DFT-LDA predicts that the (010) surface plane of Ni2GeSi (P21/m, No. 11) (10.1 Å thick) has an E_vac − E_F of 4.73 eV. DFT-LDA gives a freestanding sheet of TaNbSe2Te2 (Cm, No. 8) (2 layers thick) (remark: doubtful) an E_vac − E_F of 5.34 eV. DFT (PBEsol) gives the (001) surface plane of FeSi-type RuGe (4.8 Å thick) an E_vac − E_F of 4.73 eV. DFT (PBE) predicts that the (001) surface of rock-salt AlAs (Fm-3m) (8.0 Å film) has an E_vac − E_F of 4.79 eV. DFT (PBEsol) gives the (11-20) surface of CoAg2Sn2 (P-6m2) (8.8 Å film) an E_vac − E_F of 4.49 eV. DFT (PBE) gives the (110) surface plane of CdCu2 (I4/mmm, No. 139) (6.5 Å thick) an E_vac − E_F of 4.43 eV. PBE+D3(BJ) gives a freestanding sheet of PdTa2S3Se3 (Cm, No. 8) (1 monolayer) (remark: doubtful) an E_vac − E_F of 5.45 eV. DFT (PBE) gives the (110) surface plane of TaTi (Pm-3m, No. 221) (6.9 Å thick) an E_vac − E_F of 4.69 eV.